Calculated properties

According to PBEsol on HSE06 geometries, Ti_Zr–F_O in monoclinic zirconium oxide (charge -1, spin 1, on the O site with 3 Zr at a mean 2.09 Å, about C1 symmetry, nucleus: Zr with 7 O at 2.09 to 2.27 Å, 3.28 Å from the atom with the most spin) (remark: hardly checked against measurements for such a metal; the isotropic part is numerically unsure by about 3 MHz; the isotropic part lacks core polarization) has a ⁹¹Zr isotropic hyperfine coupling constant of 1.55 MHz.